DFT results

transition-state theory on r2SCAN+rVV10 (no better than guessing on published processes) run on bare Ru(0001) versus methylated amorphous SiO₂ (a model of SiOCH), with 2.8 Si-CH₃ and 1.4 OH per nm², initial uptake of bis(ethylcyclopentadienyl)ruthenium after the inhibitor diethyl sulfide (100 Pa; a full layer wherever it stays), precursor supplied at 10 Pa (remark: this method missed its lab check on sticking probabilities; first steps on ideal surfaces, not a film's selectivity; one patch of a glass that a learned potential made; the slab may have a lower form; this approach missed its lab check on selectivity; uptake on Ru(0001) is rough; uptake on SiOCH may be too high) finished: log10 of the ratio of the uptake rate on Ru(0001) to that on SiOCH at 250 °C = 9.1, log10 of the ratio of the uptake rate on Ru(0001) to that on SiOCH at 350 °C = 6.8